Simulation summary

We ran RPBE on rescaled rev-vdW-DF2 geometries on a single Hf-for-Ru substitution 4.3 Å under the terminating Al plane of RuAl(100) (remark: the same calculation in rev-vdW-DF2 missed its lab check on pure metals) and found that its Hf-for-Ru substitution energy vs. solid hafnium and ruthenium is 0.15 eV.
We ran RPBE on rescaled rev-vdW-DF2 geometries on Ni-doped W(110) (one substitutional dopant, site 4.4 Å below the surface) (remark: the same calculation in rev-vdW-DF2 missed its lab check on pure metals) and found that its substitutional incorporation energy of Ni from its ferromagnetic elemental solid, with the displaced W placed in solid W is 1.05 eV.
When a single Sn-for-Ir substitution 0.8 Å under the terminating Si plane of IrSi(011) (axis convention b < a < c, Sn relaxes away from the substitutional site) is calculated with r2SCAN+rVV10 on rescaled rev-vdW-DF2 geometries (remark: the same calculation in rev-vdW-DF2 missed its lab check on pure metals), the Sn-for-Ir substitution energy vs. α-Sn(s) and Ir(s) is 0.43 eV.
When Ru/Si-terminated CsCl-type RuSi(110) with one Ru atom replaced by Zn at a depth of 4.2 Å is calculated with RPBE on rescaled rev-vdW-DF2 geometries (remark: the same calculation in rev-vdW-DF2 missed its lab check on pure metals), the Zn-for-Ru substitution energy vs. solid zinc and ruthenium is 2.78 eV.
When substitutional S at a top-layer Si site of the Si-terminated Mo₃Si(110) surface is calculated with RPBE on rescaled rev-vdW-DF2 geometries (remark: the same calculation in rev-vdW-DF2 missed its lab check on pure metals), the E_f(S_Si) referenced to H₂S(g) − H₂(g) and solid Si is -0.50 eV and the segregation energy E_seg with respect to the same type of site at a depth of 3.2 Å (negative if this site is favoured) is -3.31 eV.
We ran r2SCAN+rVV10 on rescaled rev-vdW-DF2 geometries on F in place of one Si atom in the top plane of the Si-terminated C49-TiSi2(021) surface (axes a < c < b, F relaxes off the site) (remark: the same calculation in rev-vdW-DF2 missed its lab check on pure metals; the real surface would probably be partly covered by its own adatoms) and found that its ΔE for host + HF(g) → host with F replacing one Si + ½ H₂(g) + Si(s) is -1.49 eV and its segregation energy E_seg with respect to the same type of site at a depth of 5.4 Å (negative if this site is favoured) is -3.11 eV.
When I substituting for one Rh atom in the first layer of the Rh(100) surface (structural relaxation displaces iodine from the site) is calculated with RPBE on rescaled rev-vdW-DF2 geometries (remark: the same calculation in rev-vdW-DF2 missed its lab check on pure metals; metastable, as the impurity lies lower away from the site), the ΔE for host + HI(g) → host with I replacing one Rh + ½ H₂(g) + Rh(s) is -1.08 eV and the segregation energy E_seg with respect to the same type of site at a depth of 3.7 Å (negative if this site is favoured) is -3.83 eV.
We ran rev-vdW-DF2 on the Sn_Ni defect 0.1 Å beneath the Ni/Si-terminated (010) surface of NiSi (axis convention b < a < c, Sn relaxes away from the substitutional site) (remark: this method missed its lab check on pure metals; metastable, as a structure with a displaced host atom lies lower) and found that its substitution energy (Sn taken from solid α-Sn, Ni returned to ferromagnetic solid Ni) is 0.26 eV and its segregation energy E_seg with respect to the same type of site at a depth of 5.0 Å (negative if this site is favoured) is -3.72 eV.
When a single Hf_Mo defect on a site 2.3 Å under the stepped (321) surface of Mo is calculated with BEEF-vdW on rescaled rev-vdW-DF2 geometries (remark: the same calculation in rev-vdW-DF2 missed its lab check on pure metals), the Hf-for-Mo substitution energy vs. solid hafnium and molybdenum is -0.42 eV and the segregation energy E_seg with respect to the same type of site at a depth of 4.0 Å (negative if this site is favoured) is 0.00 eV.
When Ge in place of one Si atom 0.6 Å below the Si-terminated hexagonal MoSi2(10-11) surface is calculated with rev-vdW-DF2 (remark: this method missed its lab check on pure metals), the Ge-for-Si substitution energy vs. solid germanium and silicon is -0.07 eV and the segregation energy E_seg with respect to the same type of site at a depth of 4.5 Å (negative if this site is favoured) is -0.70 eV.
We ran BEEF-vdW on rescaled rev-vdW-DF2 geometries on Si-doped Pt(111) (one substitutional dopant, site 2.3 Å below the surface) (remark: the same calculation in rev-vdW-DF2 missed its lab check on pure metals) and found that its Si-for-Pt substitution energy vs. solid silicon and platinum is -1.43 eV and its segregation energy E_seg with respect to the same type of site at a depth of 4.6 Å (negative if this site is favoured) is -0.16 eV.
When Ti in place of one Ni atom in the top plane of the ferromagnetic Ni(100) surface is calculated with r2SCAN+rVV10 on rescaled rev-vdW-DF2 geometries (remark: the same calculation in rev-vdW-DF2 missed its lab check on pure metals), the substitution energy ΔE_sub (Ti source: solid Ti, Ni sink: bulk ferromagnetic Ni) is -1.38 eV and the segregation energy E_seg with respect to the same type of site at a depth of 5.2 Å (negative if this site is favoured) is -0.12 eV.
When substitutional O at a top-layer Al site of the Al-terminated Al₃Ta(110) surface (structural relaxation displaces oxygen from the site) is calculated with r2SCAN+rVV10 on rescaled rev-vdW-DF2 geometries (remark: the same calculation in rev-vdW-DF2 missed its lab check on pure metals), the E_f(O_Al) referenced to H₂O(g) − H₂(g) and solid Al is 0.39 eV and the segregation energy E_seg with respect to the same type of site at a depth of 5.3 Å (negative if this site is favoured) is -2.18 eV.
When substitutional Ga on one Si site 1.5 Å below the Si-terminated CoSi₂(111) surface is calculated with BEEF-vdW on rescaled rev-vdW-DF2 geometries (remark: the same calculation in rev-vdW-DF2 missed its lab check on pure metals; the thin clean slab is slightly more stable with its upper planes slid), the substitutional impurity formation energy (μ_Ga set by gaseous GaH₃ minus 3/2 H₂, μ_Si by bulk solid Si) is -0.62 eV and the segregation energy E_seg with respect to the same type of site at a depth of 6.1 Å (negative if this site is favoured) is 0.07 eV.
We ran RPBE on r2SCAN geometries on Li_Ta in a-TaN (mean value over the sites sampled) (remark: not checked against measurements; a learned potential made the glass) and found that its E_f of the substitutional defect relative to bulk Li and bulk Ta is -0.03 eV.
When substitutional W at a top-layer Si site of the Si-terminated NiSi₂(111) surface (structural relaxation displaces tungsten from the site) is calculated with BEEF-vdW on rescaled rev-vdW-DF2 geometries (remark: the same calculation in rev-vdW-DF2 missed its lab check on pure metals), the W-for-Si substitution energy vs. solid tungsten and silicon is 0.88 eV and the segregation energy E_seg with respect to the same type of site at a depth of 4.6 Å (negative if this site is favoured) is -0.40 eV.